Simulation summary

We ran rev-vdW-DF2 on the reaction Al(CH3)3* → Al(CH3)2* + CH3* on Al-terminated RuAl(100) precovered with 1.9 chd per nm² (1.61 nm² cell, chd: 1,3-cyclohexadiene) and found that its Al-C distance in the transition state (breaking bond) is 3.68 Å, its magnitude of the transition state's imaginary frequency (rigid slab) is 196 cm-1, its net Bader charge on the adsorbate in the transition state is -0.40 e and its zero-point correction to the forward barrier is -0.06 eV.

When the ligand transfer F* + SiH2Cl2 → Cl* + SiH2FCl, which hands Cl to a top Li atom (originally bonded to 5 F) on LiF(100) (surface area of 1.18 nm² per cell) is calculated with transition-state theory on rev-vdW-DF2//r²SCAN+rVV10 (remark: r2SCAN+rVV10 missed its lab check on barriers; a higher saddle may lie on the way; a lower path may exist; the saddle may be that of another motion), the log10 of the rate of crossing the barrier in s⁻¹ (from the gas at 1 Torr, per free site, 150 °C) is -9.2, the log10 of the rate of crossing the barrier in s⁻¹ (from the gas at 1 Torr, per free site, 250 °C) is -7.2, the log10 of the rate of crossing the barrier in s⁻¹ (from the gas at 1 Torr, per free site, 350 °C) is -5.8, the log10 of the rate constant of crossing the barrier in s⁻¹ (from the adsorbed state, 150 °C) is -0.4, the log10 of the rate constant of crossing the barrier in s⁻¹ (from the adsorbed state, 250 °C) is 2.0 and the log10 of the rate constant of crossing the barrier in s⁻¹ (from the adsorbed state, 350 °C) is 3.6.

We ran PBEsol on r²SCAN geometries on Ti_Si in ZrSi2 [Cmcm, No. 63] (lowest-energy inequivalent site, rich limits bounded by the elemental phases or spontaneous vacancy formation, competing compounds not considered) (remark: not checked against measurements) and found that its solution energy (Zr-rich, Ti from bulk Ti) is -0.36 eV and its solution energy (Si-rich, Ti from bulk Ti) is 0.78 eV.

When the first intermediate in the aqueous cleavage of the Si-Ge bond of Si(GeH3)(OH)2-GeH3 (a cluster model of SiGe) by OH⁻ (2 further explicit waters, etchant at 1 mol/L, associative path; at this point: adduct) is calculated with ωB97M-V/SMD//B3LYP-D4, the Si-Ge Wiberg bond order (bond to the leaving group) is 0.63, the intrinsic atomic orbital charge on the central Si is 1.34 e and the intrinsic atomic orbital charge on the leaving Ge is -0.08 e.

We ran ωB97X-D3(BJ) on the GeH2(OCH3)2 + CH3OH → GeH(OCH3)3 + H2 protolysis transition state in the gas phase (singlet reaction channel) and found that its Ge-H distance (breaking bond) is 1.93 Å, its Ge-H Mayer bond order (breaking bond) is 0.46, its H-O distance (breaking bond) is 1.15 Å, its H-O Mayer bond order (breaking bond) is 0.50, its Ge-O distance (forming bond) is 1.97 Å and its Ge-O Mayer bond order (forming bond) is 0.56.

When an extra Re atom in amorphous Ta50Si20N30 (relaxed from the largest voids, mean over sites) is calculated with DFT-r2SCAN (remark: a learned potential made the glass), the Bader charge of Re (at rest) is -0.59 e, the Bader volume of Re (at rest) is 18.6 Å³, the magnetic moment of Re (at rest) is 0 μB and the distance from Re to its nearest atom (at rest) is 2.17 Å.

When an O atom (bonded to H and C, and to 2 Cu of the surface) of intact adsorbed iPrOH on bare Cu(100) (coverage 0.99 per nm²) is calculated with PBEsol ΔSCF on r²SCAN+rVV10 geometries (remark: not checked against measurements), the core-level O 1s binding-energy shift (relative to O bonded to H and C in gaseous iPrOH, after adding the adsorbate-free surface's work function) is -0.54 eV.

When Ba+Nb co-substituted HfO2 with the tetragonal P42/nmc structure (cation-site fractions: 6.25% Ba, 12.5% Nb) (fully relaxed Hf26Nb4Ba2O64 supercell, one special quasi-random structure) is calculated with r²SCAN+rVV10 (remark: this method missed its lab check; the tetragonal cell is distorted, and is tetragonal only on average), the energy relative to the polar Pca21 phase is 16.0 meV per formula unit.

When a V_N–2F complex near the interface of Si3N4 on the polar GaN faces (1.2 Å into amorphous Si3N4 from interface 1 (Ga face, (0001), of GaN)) is calculated with DFT-HSE06 (remark: one site in one model; not checked against measurements), the binding energy (positive if bound) relative to 2 free F atoms (charge +1 before and after) is 10.04 eV, the binding energy (positive if bound) relative to 2 free F atoms (Fermi level at the VBM of GaN) is 8.33 eV, the binding energy (positive if bound) relative to 2 free F atoms (Fermi level at mid-gap of GaN) is 10.04 eV and the binding energy (positive if bound) relative to 2 free F atoms (Fermi level at the CBM of GaN) is 9.23 eV.

When S-for-anion substituted Pca21 HfO2, 6.25% of the anion sites (Hf32O60S4 supercell, cell shape and volume relaxed to zero stress) is calculated with DFT-HSE06 (remark: not checked against measurements), the Hill bulk modulus is 203 GPa and the Hill shear modulus is 97 GPa.

When interstitial K in amorphous Ta4N5 (initial guess: largest voids, structure relaxed, mean across sites) is calculated with DFT-r2SCAN (remark: this method missed its lab check; a learned potential made the glass; an estimate, as the glass settled further at some sites; single hops understate the barrier to diffusion), the solution energy at the easiest hop's saddle (against bulk K) is 4.74 eV.

When As_i in zinc-blende ZnS is calculated with DFT-r2SCAN (remark: the guest may have taken a host atom's site), the distance from the As atom to its nearest neighbour, S (charge +3) is 2.27 Å.

When vacancy-mediated migration of chromium in NbB2 [P6/mmm, No. 191] (substitutional on the Nb site, paired with V_Nb) is calculated with RPBE on r²SCAN geometries (remark: not checked against measurements), the solute-vacancy binding energy (positive if they attract) is -0.01 eV.

When Si-C scission in SiF3-C2H5 by H3O⁺-mediated hydrolysis in water, modelling a low-k film before or after plasma exposure (3 additional explicit H₂O, etchant at 1 mol L⁻¹, associative reaction path) is calculated with ωB97M-V/SMD//B3LYP-D4 (remark: this method missed its lab check; in ωB97M-V/SMD it lies below a neighboring minimum, so is no barrier from that side; probably too high, as the hydronium must stay beside the bond), the Gibbs energy of the first transition state relative to the separated reactants (Si-O forms, 25 °C) is 66.3 kJ/mol.

When the Va_Zn–Sn_Zn complex in wurtzite ZnO (most stable geometry for each charge state) is calculated with DFT-HSE06 (remark: not checked against measurements), the change in formation energy at a hydrostatic volume change of +1.5% (charge +1, Fermi level at the valence band top) is -158 meV, the change in formation energy at -2% biaxial strain in the (001) plane (charge +1, Fermi level at the valence band top) is 379 meV, the change in formation energy at +2% biaxial strain in the (001) plane (charge +1, Fermi level at the valence band top) is -451 meV, the change in formation energy at -1% strain under uniaxial stress along [100] in the most favourable orientation (charge +1, Fermi level at the valence band top) is 70 meV and the change in formation energy at +1% strain under uniaxial stress along [100] in the most favourable orientation (charge +1, Fermi level at the valence band top) is -48 meV.

When the aqueous species Cu(NO3)3²⁻ (distorted trigonal planar, singlet, ligand bound by 3 O; ligand, in any protonation state: nitrate) is calculated with B3LYP-D4/C-PCM with no outer waters, the zero-point energy is 118.9 kJ/mol and the coordination number of Cu is 3.